Simulation summary

formula & symmetry & system & theory & result \\
\hline
orthorhombic Ti₆Ge₅ & Ibam & - & r2SCAN+rVV10 & net magnetic moment μ 0.00 Bohr magnetons per atom \\
tetragonal Ag₃MnF₇ & P4/mbm & - & r2SCAN+rVV10 & net magnetic moment μ 0.00 Bohr magnetons per atom \\
cubic Ti₇VN₈ & Fm3̄m & neutral nitrogen vacancy & DFT-r2SCAN & change in total supercell magnetisation on introducing a vacancy -0.52 Bohr magnetons \\
orthorhombic Cu₅Al₆ & Immm & - & DFT-r2SCAN & crystal density 5.31 g/cm3; E_compound − E_competing phases 49 meV per atom; E_coh 3.91 eV atom⁻¹; density of states at the Fermi energy 0.23 per eV per atom \\
monoclinic Fe₆Ga₂Al & C2/m & - & DFT-r2SCAN & formation energy from the elements -0.12 eV atom⁻¹ \\
tetragonal Cs₃Ca₂I₂Cl₅ & I4/mmm & - & DFT-r2SCAN & shear elastic modulus 9 GPa; elastic modulus 24 GPa \\
orthorhombic TaNiAs (112) surface & Pnma & - & the study of adsorption in HSE06+D4 (starting from r2SCAN's structures) & adsorption energy ΔE_H calculated with HSE06+D4 -1.184 eV \\
hexagonal Laves phase MgIr₂ (101̄1) surface & - & - & DFT-r2SCAN & electron work function 4.42 eV \\
orthorhombic BaGa₂Sb₂ & Pnma & nitrogen in an interstitial position & the study of a defect (r2SCAN+rVV10, against HSE06's band edges) & ΔH_f of the defect at E_F = E_VBM + E_g/2 in its most favorable growth limit 1.85 eV; energy to form the interstitial from its elemental reservoir at a mid-gap Fermi level 0.73 eV \\
tetragonal Ni₄Ir (121) surface & I4/m & - & RPBE & DFT-RPBE adsorption energy E_ads of O 0.43 eV \\
monoclinic Sc₄C₂Cl₅ & C2/m & - & r2SCAN+rVV10 & net magnetic moment μ 0.00 Bohr magnetons per atom \\
Rb2VO3 & Cmce & - & r2SCAN+U & net magnetic moment μ 0.00 Bohr magnetons per atom \\